Calculated properties

TaCoCu4 (F-43m); r2SCAN+rVV10 (remark: doubtful: a missing or small moment may come from starting with too little spin, or none); DOS within ~0.2 eV of EF: 0.360 states/eV per atom
Pb4SnTe5 (R-3m); BLYP; theoretical min. direct gap: 0.709 eV [experiment: Pb0.8Sn0.2Te (alloy, Fm-3m): band gap 0.21 eV (300 K, p-type, electrolyte contact, near-surface region, capacitance-voltage extrapolation)]